DFT results

## GaInO4Zn (space group No. 10), defect pair of a Zn antisite on the Ga site and the H interstitial (Zn_Ga–H_i), Ga and Zn ordered in rows, charge 0, atom: O with 1 H at 0.97 Å and 3 Zn at 2.00 to 2.10 Å, 1.0 Å from the defect
HSE06 ΔSCF on r2SCAN geometries results
remark: such values missed their lab check
ΔEB(O 1s) relative to the same site in the perfect lattice: 1.37 eV
ΔEB(O 1s) relative to the perfect-crystal O site average: 1.43 eV